DFT results

When Hf2TiO6 (P42/mnm, No. 136) is calculated with PBEsol, the bulk modulus is 224 GPa.
When MnCu3O4 (Fmmm, No. 69) is calculated with SevenNet-l3i5 (machine-learned potential), the bulk modulus is 129 GPa.
When LaSc5Rh4 (P4/mmm) is calculated with PET-OMat-S (machine-learned potential), the bulk modulus is 80 GPa.
When Ba2IrPdIn4 (Amm2, No. 38) is calculated with PET-MAD-S 1.6 (machine-learned potential), the bulk modulus is 46 GPa.
When Lu2O2Se (P63/mmc, No. 194) is calculated with PBEsol, the bulk modulus is 128 GPa.
We ran EAM (force field) on Mo5Ag (P2/m, No. 10) and found that its bulk modulus is 206 GPa.
When La2AgAs2S (C2/m, No. 12) is calculated with SevenNet-0 (machine-learned potential), the bulk modulus is 58 GPa.
We ran PBEsol on Cu8Ge (I4/mmm, No. 139) and found that its bulk modulus is 160 GPa.
We ran PET-OMat-S (machine-learned potential) on MgAs4 (P21/c, No. 14) and found that its bulk modulus is 43 GPa.
When SiSO (I212121) is calculated with r²SCAN, the bulk modulus is 35 GPa.
We ran PBEsol on Mg4Pt5Al (P4/mmm, No. 123) and found that its bulk modulus is 145 GPa.
We ran MACE-MPA-0 (machine-learned potential) on LaInZnSe3 (P21/m, No. 11) and found that its bulk modulus is 22 GPa.
We ran MACE-MPA-0 (machine-learned potential) on Ta2ReMn (Pmma, No. 51) and found that its bulk modulus is 309 GPa.
We ran PBEsol on MgYAu4Zn2 (R-3m, No. 166) and found that its bulk modulus is 101 GPa.
When Rh2Pt7 (P-31m, No. 162) is calculated with PET-MAD-S 1.6 (machine-learned potential), the bulk modulus is 224 GPa.
We ran PET-OMat-S (machine-learned potential) on V2Fe (P-3m1, No. 164) and found that its bulk modulus is 197 GPa.
When CaMg2Au3 (P4/mmm, No. 123) is calculated with r²SCAN, the bulk modulus is 77 GPa.
We ran PBEsol on SrCa3Pt2Pd (R3m, No. 160) and found that its bulk modulus is 53 GPa.
We ran HSE06 on Ta3Mo5 (Im-3m, No. 229) and found that its bulk modulus is 259 GPa.
We ran SevenNet-0+D3(BJ) (machine-learned potential) on CsKLiAlH6 (F-43m, No. 216) and found that its bulk modulus is 21 GPa.
When Ta4GaGeC2 (P-6m2, No. 187) is calculated with PBEsol, the bulk modulus is 215 GPa.
When Ti2RhSi2 (C2/m, No. 12) is calculated with PET-OMat-S (machine-learned potential), the bulk modulus is 162 GPa.
When Au12Ge (Im-3) is calculated with PBEsol, the bulk modulus is 155 GPa.
We ran MACE-MPA-0 (machine-learned potential) on RhSn2 (Fm-3m, No. 225) and found that its bulk modulus is 86 GPa.